[PBEsol] LiBaScAs₂ (I4̄m2) (remark: doubtful): static dielectric constant κ = 23.1
[r²SCAN] FrLuSe₂ (R3̄m), biaxially strained by +1.6% in the (101̄0) plane: static dielectric constant κ = 12.9
[PBEsol] Fr₂NaTlF₆ (Fm3̄m): static dielectric constant κ = 8.5
[r²SCAN] Cs2HfCl4Br2 (C2/m), +3% biaxial strain in the (100) plane, other dimensions held: static dielectric constant κ = 7.9
[PBEsol] B2PAs (I-42d), -4.5% uniaxial strain along [110], other dimensions held (remark: doubtful): static dielectric constant κ = 9.9
[PBEsol] MgIn₂GeO₆ (R3): static dielectric constant κ = 12.8
[r²SCAN] CdB2PbO6 (R-3), +1.2% biaxial strain in the (10-10) plane: static dielectric constant κ = 11.2
[PBEsol] Al₂BP₂As (P3m1) (remark: doubtful): static dielectric constant κ = 11.3
[PBEsol] AlGaS₅ (I4̄) (remark: doubtful: two programs disagree under PBEsol): static dielectric constant κ = 34.1
[PBEsol] Pb₂MgN₆C₆O₆ (R3̄) (remark: doubtful: the cell isn't fully relaxed): static dielectric constant κ = 23.5
[PBEsol] gamma-Ge₃N₄, under uniaxial strain of +3% in the [111] direction, other dimensions fixed: static dielectric constant κ = 16.7; vs observed: Ge3N4 (phase not stated): static permittivity = 6.5 (film)
[PBEsol] MgCd₂HgS₄ (Amm2) (remark: doubtful): static dielectric constant κ = 11.0